Crystal & Symmetry & Case & Theory & Electron affinity [eV] \\
\hline
LaPbSbO$_6$ (11$\bar{2}$0) surface & #149 & 5.5 Å thick film & HSE06 & 4.6 \\